DFT results

Calculations on Na5AuSb2 (R-3m) with r2SCAN+rVV10 shifted to the HSE06 gap yield a refractive index at 589 nm (across c) of 3.08 and a refractive index at 589 nm (along c) of 4.84.

With r2SCAN, we obtain for tetragonal silver silicide Ag₄Si (P4̄2₁c, tetragonal) a formation energy of 0.11 eV per atom.